Calculated properties

[DFT-PBEsol] NbVN2 [Pmm2]: lattice constant a = 2.750 Å, unit cell dimension b = 2.838 Å, unit-cell parameter c = 4.893 Å, crystal density = 7.472 g/cm³, nearest-neighbor distance averaged over all atoms = 2.114 Å
[DFT-PBE] trigonal CoAgAl [P3m1, No. 156], +1.6% (0001) biaxial strain: lattice constant a = 2.850 Å, unit-cell parameter c = 6.314 Å, crystal density = 7.245 g/cm³, nearest-neighbor distance averaged over all atoms = 2.543 Å, shortest Ag–neighbor distance in the first coordination shell = 2.768 Å, first-shell Ag bond distance (max.) = 2.850 Å
[DFT-PBEsol] molybdenum(IV) sulfide (MoS₂), freestanding sheet: lattice constant a = 3.140 Å, nearest-neighbor distance averaged over all atoms = 2.391 Å, out-of-plane distance between the outermost atoms = 3.119 Å, shortest Mo–neighbor distance in the first coordination shell = 2.391 Å, first-shell Mo bond distance (max.) = 2.391 Å
[DFT-r2SCAN] monoclinic HfZr₂Ti₃N₆ [C2/m, No. 12]: lattice constant a = 9.895 Å, unit cell dimension b = 4.431 Å, unit-cell parameter c = 6.255 Å, crystal density = 7.507 g/cm³, nearest-neighbor distance averaged over all atoms = 2.195 Å, interaxial angle β in the conventional cell = 108.3 °
[DFT-PBEsol] rhombohedral Bi₄Se₃ [R3̄m, No. 166]: lattice constant a = 4.265 Å, unit-cell parameter c = 39.47 Å, crystal density = 8.596 g/cm³, nearest-neighbor distance averaged over all atoms = 2.951 Å [observed: a = 4.27, c = 40 Å (hexagonal axes, R-3m, single crystal, X-ray diffraction)]
[DFT-r2SCAN] triclinic AlCu [P1̄, No. 2], uniaxial strain ε = +2% along [001]: lattice constant a = 4.054 Å, unit cell dimension b = 6.305 Å, unit-cell parameter c = 6.459 Å, crystal density = 5.443 g/cm³, nearest-neighbor distance averaged over all atoms = 2.459 Å, shortest Al–neighbor distance in the first coordination shell = 2.404 Å [observed: unstrained AlCu (η, C2/m): density = 5.31 g/cm³]
[DFT-PBE] orthorhombic Er₃Co₂Si₃ [Cmcm, No. 63]: lattice constant a = 4.078 Å, unit cell dimension b = 10.30 Å, unit-cell parameter c = 13.49 Å
[DFT-PBE] trigonal HfZrCrN₃ [P3m1, No. 156]: lattice constant a = 3.181 Å, unit-cell parameter c = 7.432 Å, crystal density = 9.273 g/cm³, nearest-neighbor distance averaged over all atoms = 2.184 Å
[DFT-PBE] monoclinic Si₂GeO₆ [C2, No. 5], uniaxial strain ε = +1.5% along [100]: lattice constant a = 8.943 Å, unit cell dimension b = 4.994 Å, unit-cell parameter c = 5.557 Å, crystal density = 3.008 g/cm³, nearest-neighbor distance averaged over all atoms = 1.645 Å
[DFT-r2SCAN] rhombohedral Sc₂YInO₆ [R3, No. 146], +0.5% (0001) biaxial strain: lattice constant a = 5.525 Å, unit-cell parameter c = 14.42 Å, crystal density = 5.091 g/cm³, nearest-neighbor distance averaged over all atoms = 2.100 Å, shortest Sc–neighbor distance in the first coordination shell = 2.068 Å, first-shell Sc bond distance (max.) = 2.215 Å
[DFT-PBE] monoclinic TiTaGeSi₃ [C2, No. 5], -2.4% (100) biaxial strain: lattice constant a = 4.875 Å, unit cell dimension b = 8.230 Å, unit-cell parameter c = 4.854 Å, crystal density = 7.452 g/cm³, nearest-neighbor distance averaged over all atoms = 2.537 Å, shortest Si–neighbor distance in the first coordination shell = 2.499 Å
[r²SCAN+D3(BJ)] monoclinic Sb₄S₃Se₃ [P2₁/m, No. 11], +0.5% (001) biaxial strain: lattice constant a = 11.41 Å, unit cell dimension b = 3.930 Å, unit-cell parameter c = 11.69 Å, crystal density = 5.195 g/cm³, nearest-neighbor distance averaged over all atoms = 2.563 Å, shortest Sb–neighbor distance in the first coordination shell = 2.463 Å